First-principles data

interstitial H near the interface of nitrided SiO2 on 4H-SiC(11-20), host a-SiO2, depth from interface 2: 3.8 Å, bonded neighbors: 1 N at q = +1, 1 Si at q = -1 | HISS (remark: one site in one model; shallow levels aren't counted; its depth differs with its charge) | stable charge state at the VBM of 4H-SiC: 1 e | stable charge q for a Fermi energy at the 4H-SiC conduction-band edge: -1 e